{"compound": "gaseous RuCl3(OH)", "system": "name: trichloro(hydroxo)ruthenium", "method": "ωB97M-V//ωB97X-D3(BJ)", "remark": "not checked against measurements", "vertical ionization potential [eV]": 9.76, "IE_ad [eV]": 9.63, "vertical electron affinity EA_v [eV]": 2.74, "EA_ad [eV]": 3.96, "anion VDE [eV]": 4.66}
{"compound": "zinc-blende GaAs", "space_group": "F-43m", "system": "interstitial O, charge 0, C1 symmetry, local vibrational mode: the highest of 2, an asymmetric As-O-Ga stretch", "method": "HSE06 at r2SCAN's lattice", "harmonic wavenumber for a supercell of 64 lattice sites with single-k-point sampling [cm⁻¹]": 859}
{"compound": "bare W(110) slab", "system": "(cyclopentadienyl)trimethoxohafnium adsorbed on a full inhibitor layer of (dimethylamino)trimethylsilane (bound by SiMe3(NMe2) → SiC5H14N* + ½ H2; 2.0 per nm²), less one molecule per cell,, 1.48 nm² supercell", "method": "r2SCAN+rVV10", "d(O_ads–W_surf), shortest [Å]": 2.07, "d(Hf_ads–W_surf), shortest [Å]": 2.77, "vertical distance of the precursor's Hf above the undisturbed layer's highest heavy atom [Å]": -2.4, "adsorbate net charge from Bader analysis [e]": -0.66}
{"compound": "amorphous In-Ga-O with In:Ga = 3:1", "system": "O atom (bonded to 3 In; 3.01 Å from the defect) at interstitial H (charge +1; as a hydroxyl; nearest metals In at 2.5 Å, In at 2.6 Å, In at 2.8 Å, In at 2.9 Å and In at 2.9 Å)", "method": "r2SCAN", "remark": "such values missed their lab check; a learned potential made the glass", "nuclear quadrupole coupling constant C_Q of ¹⁷O [MHz]": 5.19, "quadrupole asymmetry parameter η": 0.21}
{"compound": "the aqueous oxidation of the Si-Si bond of SiF3-SiH3 (a cluster model of silicon) by H2O2", "system": "3 further explicit waters, etchant at 1 mol/L, multistep oxidation", "method": "LC-ωPBE-D3(BJ)/SMD//B3LYP-D4", "remark": "this method missed its lab check; in ωB97M-V/SMD it lies below a neighboring minimum, so is no barrier from that side", "ΔG(separated reactants → TS2) at 25 °C (H transfer) [kJ/mol]": 28.9}
{"compound": "bare m-HfO2(-111) surface", "system": "Hf atom (bonded to 4 Cl, and to 2 O of the surface) of intact adsorbed HfCl4, adsorbate coverage of 0.76 per nm²", "method": "r2SCAN on r2SCAN+rVV10 geometries", "remark": "partly dissociated, with a bond stretched by over 18%", "Bader charge on Hf in the ground state [e]": 2.48, "Q_Bader of Hf (final state, incl. core-hole charge) [e]": 2.50, "number of electrons gained by the adsorbate on core-hole formation from Bader analysis, which overestimates the charge transfer": 0.42}
{"compound": "Al(CH3CH(CH2)CH3)2 on the Al/Co-terminated CoAl(110) surface", "method": "r2SCAN+rVV10//rev-vdW-DF2", "remark": "the same calculation in rev-vdW-DF2 missed its lab check; the slab's lower magnetic state isn't used", "E_form (ref. Al(s), CH4(g), H2(g)) [eV]": 3.59}
{"compound": "amorphous phase of InGaZnO4", "system": "reaction Ga-O + H2 → Ga-H + H-O of one molecule with one Ga-O bond, lowest value found among bonds of this type", "method": "rev-vdW-DF2 on r2SCAN+rVV10 geometries", "remark": "barely checked against measurements; a learned potential made the glass; probably about 0.2 eV too low, to judge by coupled cluster on molecules; the search is unsure in glasses with a metal; reducing the cations instead may be far more favourable; the attacked bond doesn't fully break", "E(TS) − E(free molecule) − E(empty glass) [eV]": 1.11}
{"compound": "Mg and Si co-doped wurtzite AlN (8.33% and 8.33% of cation sites, respectively)", "system": "(0001) film, -1% epitaxial strain, one Al40Mg4Si4N48 SQS supercell", "method": "r2SCAN+rVV10", "crystal volume per cation-sublattice site [Å³]": 20.56, "ratio of lattice constants c/a": 1.628, "u_avg (wurtzite internal parameter)": 0.3789, "σ∥ (mean in-plane stress, tensile positive) [GPa]": -4.9}
{"compound": "antiparallel bilayer of H-WTe2 on H-MoTe2 sliding from AbA BaB to AbA CbC stacking", "system": "stacking order: bottom → top, anions: uppercase, in-plane lattices: strained to match", "method": "LDA", "remark": "not checked against measurements", "peak interfacial shear stress for layers sliding out of the AbA BaB configuration [MPa]": 1118}
{"compound": "neutral complex [AsCl(OH)2] in water", "system": "trigonal-pyramidal coordination, total spin 0", "method": "ωB97M-V/SMD//B3LYP-D4 with 12 explicit outer waters", "combined IAO charge of all outer-sphere H2O molecules [e]": 0.03}
{"compound": "hydrogen–lead neutral-atom pair in isolation", "system": "most stable electronic state found", "method": "scalar-relativistic r2SCAN", "energy of the highest occupied orbital at an internuclear distance of 0.3 Å [eV]": -5.38, "energy of the highest occupied orbital at an internuclear distance of 0.35 Å [eV]": -5.34, "energy of the highest occupied orbital at an internuclear distance of 0.4 Å [eV]": -5.31, "energy of the highest occupied orbital at an internuclear distance of 0.45 Å [eV]": -5.30, "energy of the highest occupied orbital at an internuclear distance of 0.5 Å [eV]": -5.28, "energy of the highest occupied orbital at an internuclear distance of 0.6 Å [eV]": -5.23}
{"compound": "trivalent silicon defect (neighbors: 2 Ge + 1 O) near the interface of Si-lattice-matched strained Si0.75Ge0.25(001) with a HfO2-on-SiO2 dielectric", "system": "0.4 Å into the Si0.75Ge0.25 from interface 4, the lower (001) face of Si0.75Ge0.25 against SiO2, total charge +1, reaction: Si-H + H in a bond of the channel → bare Si + H2", "method": "HISS + transition-state theory with a kT/h prefactor", "remark": "one path at one site in one model; the same calculation in HSE06 missed its lab check", "log10 of the ZPE-corrected forward rate constant in s⁻¹ at 125 °C": -3.8, "log10 of the ZPE-corrected forward rate constant in s⁻¹ at 400 °C": 3.3, "log10 of the reverse-reaction rate per second with zero-point vibrational energy correction, 125 °C": 2.0, "log10 of the reverse-reaction rate per second with zero-point vibrational energy correction, 400 °C": 6.7}
{"compound": "4H-SiC", "space_group": "P63mc", "system": "O on C's site next to a vacancy of Si, 4H polytype, charge +1, spin 3/2, on the hexagonal site of C and the quasi-cubic site of Si, about Cs symmetry, nucleus: Si with 4 C at 1.83 to 1.89 Å, 1.83 Å from the atom with the most spin, mean of 2 alike", "method": "HSE06", "remark": "a state with opposed spins is lower; not HSE06's ground state", "spin density integrated over the atom's Voronoi cell [electrons]": 0.010, "s contribution to the site's PAW-sphere spin magnetisation [electrons]": -0.004, "local p-channel spin population (PAW-sphere projection) [electrons]": -0.009, "d-orbital spin population in the atom's PAW sphere [electrons]": 0.012}
{"compound": "amorphous multicomponent oxide with In, Ga and Zn cations in a mole ratio of 1:1:2", "system": "Ga atom (neighbours O at 1.89, 1.94, 1.94, 1.95 and 2.13 Å; nearest metal Zn at 2.80 Å; 1.7 Å from the defect) at an O vacancy (charge +2; the missing O was bonded to 2 Ga and 1 Zn; nearest metals Ga at 1.7 Å, Zn at 1.9 Å, Ga at 1.9 Å, Zn at 3.3 Å and In at 3.3 Å)", "method": "HSE06 on r2SCAN geometries", "remark": "such values missed their lab check; a learned potential made the glass; the structure isn't a minimum in HSE06; includes a lasting rearrangement of the glass", "C_Q (e²qQ/h) of ⁷¹Ga [MHz]": 25.5, "quadrupole asymmetry parameter η": 0.38}
{"compound": "one Cr atom on free-standing monolayer graphene with a V2 defect singly H-terminated at all 4 rim sites", "method": "r2SCAN+rVV10", "remark": "not checked against measurements; assumes that the spin changes freely", "activation energy for penetration of the sheet from the site where it lands [eV]": 0.49}
{"compound": "HCl adsorbate on PtSi(011) with Si termination, indexed with axes b < a < c", "method": "rev-vdW-DF2", "remark": "this method missed its lab check", "E_ads (negative if bound) [eV]": -0.24}
{"compound": "cyclo[CH(Si)CHCHCHCH] adsorbed on Sc/Si-terminated ScSi(010) (axes c < a < b)", "method": "rev-vdW-DF2", "remark": "some starts fell apart, so it may be short-lived", "adsorbate net charge from Bader charge analysis [e]": -0.96, "work function change upon adsorption at one adsorbate per 1.16 nm² [eV]": 0.15, "highest harmonic vibrational frequency of the adsorbate [cm⁻¹]": 3111}
{"compound": "palladium–iridium neutral-atom pair in isolation", "system": "state: lowest found, energy reference: free atoms", "method": "scalar-relativistic ωB97M-V", "remark": "not checked against measurements", "interaction energy ΔE_int at 0.9 Å [eV]": 419.4, "interaction energy ΔE_int at 1 Å [eV]": 253.8}
{"compound": "tetragonal germania", "system": "tungsten atom occupying a germanium lattice site, ground-state configuration in each charge state", "method": "DD-r2SCAN", "remark": "not checked against measurements", "charge-state transition level (+/0) referenced to the VBM [eV]": 3.89, "pressure coefficient of ε(+1/0) − EV [meV/GPa]": 9, "shift per unit pressure of the (+1/0) trap depth measured from the conduction band edge, EC − ET [meV/GPa]": 43}
{"compound": "gaseous Al(vinyl)", "system": "name: vinylaluminium", "method": "ωB97M-V//ωB97X-D3(BJ)", "Al 3s character of the vertically ionized orbital [%]": 41, "Al 3p character of the vertically ionized orbital [%]": 25, "C 2p character of the vertically ionized orbital [%]": 21, "C 2s character of the vertically ionized orbital [%]": 5, "H 1s character of the vertically ionized orbital [%]": 4, "RMS radius of the vertically ionized orbital [Å]": 1.8}
{"compound": "an intermediate of the gas-phase ligand exchange Hf(N(CH3)2)4 + AlH3 → HfH(N(CH3)2)3 + AlH2(N(CH3)2)", "system": "singlet, with both the old and the new bonds", "method": "ωB97X-D3(BJ)", "Al-N bond distance (bond that forms during the reaction) [Å]": 1.93, "Al-N MBO (bond formed on reaction)": 0.64}
{"compound": "clean Si(001)-2×1, strained by +3.0% in its plane", "system": "reaction Ge (adatom) + Si (top layer) → Ge (top layer) + Si (adatom) (an adatom's exchange into the top layer), 2.51 nm² cell", "method": "RPBE//r2SCAN+rVV10", "remark": "not checked against measurements; a bare dimer is flat rather than buckled in some state; on this stretched face a flat dimer may be lower", "activation energy from the start of the reaction path [eV]": 1.39, "overall energy barrier (largest rise from any state to a later one) [eV]": 1.52}
{"compound": "the gas-phase dissociative ionization e⁻ + Sn(nBu)Cl3 → SnCl3 + nBu⁺ (rearranged) + 2 e⁻", "method": "r2SCAN-D4//ωB97X-D3(BJ)", "remark": "not checked against measurements", "0 K thermochemical threshold energy [eV]": 9.63}
{"compound": "dissociation of adsorbed Si2H6 into 2 adsorbed SiH3 on Ru/Si-terminated CsCl-type RuSi(110)", "method": "r2SCAN+rVV10//rev-vdW-DF2", "remark": "the same calculation in rev-vdW-DF2 missed its lab check; an adsorbate has partly split; it probably has a faster way to split", "activation energy from the adsorbed reactant [eV]": 1.08}
{"compound": "interstitial H near the interface of Al2O3 on As-terminated In0.5Ga0.5As(001)", "system": "5.0 Å into the amorphous Al2O3 from interface 1, the upper As-terminated (001) face of In0.5Ga0.5As against Al2O3, bonded to 1 O at charge +1, bonded to 2 Al at charge -1", "method": "r2SCAN", "remark": "one site in one model; one charge is only metastable; its depth differs with its charge; the same calculation in HSE06 missed its lab check", "ε(+1/-1) − E_VBM, In0.5Ga0.5As [eV]": -0.32}
{"compound": "the reaction TaCl5* + H* → TaCl4* + HCl* on Si-terminated TaSi2(10-12)", "method": "optB88-vdW//rev-vdW-DF2", "remark": "the same calculation in rev-vdW-DF2 missed its lab check", "activation barrier from reactants adsorbed at infinite separation [eV]": 1.58}
{"compound": "gas-phase reaction IrCp(cod) + NH3 → Ir(NH2)(cod) + CpH", "system": "cod: 1,5-cyclooctadiene", "method": "transition-state theory on PBE0-D3(BJ)//ωB97M-V", "remark": "not checked against measurements; the saddle lies below the separated products; a species has a lower, rearranged form; the barrier from the reactants' complex may be much higher", "log10(k_obs/s⁻¹) under pseudo-first-order conditions, 100 Pa co-reactant, 200 °C": -15.8, "log10(k_obs/s⁻¹) under pseudo-first-order conditions, 100 Pa co-reactant, 300 °C": -11.5, "log10(k_obs/s⁻¹) under pseudo-first-order conditions, 100 Pa co-reactant, 400 °C": -8.5}
{"compound": "Si(CH3)2(OH)/Ru(0001) adsorption system", "method": "rev-vdW-DF2", "remark": "this method missed its lab check", "formation energy ΔEf with respect to gaseous CH4, SiH4, H2O and H2 [eV]": -1.89}
{"compound": "Br⁻ + SOBr⁺ ion-pair channel of gas-phase SOBr2 under electron impact", "method": "PBE0-D3(BJ)//ωB97X-D3(BJ)", "remark": "not checked against measurements", "0 K thermochemical threshold energy [eV]": 7.88}
{"compound": "aqueous reaction Si(NH2)F2-NH2 + HF2⁻ (Si–N scission, SiN_x cluster model)", "system": "extra explicit waters: 3, etchant: 1 M, mechanism: associative", "method": "ωB97M-V/SMD//B3LYP-D4", "remark": "this method missed its lab check", "Gibbs free energy of the reactant complex relative to the separated reactants at 25 °C [kJ/mol]": 28.4, "G(TS1) − G(separated reactants) for Si–F formation at 25 °C [kJ/mol]": 39.6, "ΔG(INT1, adduct) at 25 °C relative to separated reactants [kJ/mol]": -3.4, "ΔG(separated reactants → TS2) at 25 °C with 2 H transfers in TS2 [kJ/mol]": 4.0, "second-intermediate free energy referenced to the free reactants (adduct, 25 °C) [kJ/mol]": -37.8, "ΔG‡ for Si-F bond formation via TS3 measured from the separated reactants at 25 °C [kJ/mol]": -10.9}
{"compound": "bare Cu(111)", "system": "tricarbonyl(trimethylenemethane)ruthenium adsorbed on a full inhibitor layer of methanethiol (bound by MeSH → CH3S* + ½ H2; 6.1 per nm²), 1.48 nm² cell", "method": "optB88-vdW//r2SCAN+rVV10", "remark": "not checked against measurements", "energy of molecular adsorption, with negative values meaning bound [eV]": -0.68}